We ran r2SCAN on ZrTi3Co2Ni2Ge4 (space group Pm) and found that its a is 6.322 Å, its cell length b is 3.770 Å, its c is 7.102 Å, its density is 7.461 g/cm3, its average distance from each atom to its closest neighbor is 2.450 Å and its β (conventional cell) is 90.31 °. When Hf2SnSe6 (space group P-31m, No. 162) is calculated with r2SCAN+D3(BJ), the E_form is -1.14 eV per atom.